Computed values

Within r2SCAN+rVV10 with HSE06 band edges, an ErMg(100) [Pm3̄m] contact on Si₂CN₄(100) [Aea2] (remark: this method failed a lab check: a barrier's change between two metals on one substrate; 4f levels left out) is found to have an electron barrier of 2.24 eV and a hole barrier of 3.53 eV.
amorphous SiO2/largely crystalline HfO2 with an oxide layer of 75% Al and 25% Ca was studied in r2SCAN with HSE06's opening (remark: a learned potential made the glass), where its calculated slab gap equals 5.014 eV.
Ga₂AsP(001) with a ZrSi overlayer was studied in r2SCAN with HSE06 band edges (remark: this method failed a lab check: a barrier's change between two contacts on one III–V crystal; this method failed a lab check: a barrier's change between two nitrides or other such compounds on Si or Ge), where its electron barrier equals 0.93 eV and its hole barrier equals 0.88 eV.
Within HSE06 + SOC, In0.125Ga0.875P/Al0.625Ga0.375As0.125P0.875 on GaP(001) is found to have an electron barrier from the first layer into the second of -0.329 eV, a hole barrier from the first layer into the second of 0.298 eV, a calculated first layer's gap of 2.106 eV and a calculated second layer's gap of 2.075 eV.
Si(110) [Fd3̄m] on a GaP(110) [F4̄3m] substrate was studied in r2SCAN+rVV10 with HSE06 band edges, where its valence offset (film less substrate) equals 0.35 eV. When the interface of Si with GaP is measured, the valence band offset is 0.8 eV (in size, (110) face, amorphous or crystalline Si on GaP(110), photoemission).
Within r2SCAN with HSE06 band edges, CuS on Si(111) (remark: this method failed its lab check) is found to have an electron barrier of 0.31 eV and a hole barrier of 0.81 eV.
Within r2SCAN+rVV10 with HSE06 band edges, SmSF(001) [P4/nmm] on a PbTi₃O₇(001) [P2₁/m] substrate (remark: 4f levels left out) is found to have a valence offset (film less substrate) of 0.81 eV and a conduction offset (film less substrate) of -0.44 eV.
the AgGaTe₂(110) [I4̄2d]/CdZnTe₂(112) [P4̄m2] [zincblende (110)] interface, coincidence cell 2 was studied in r2SCAN+rVV10, where its work of separation equals 0.75 J/m², its shortest distance across equals 2.62 Å and its interface dipole equals 0.06 eV.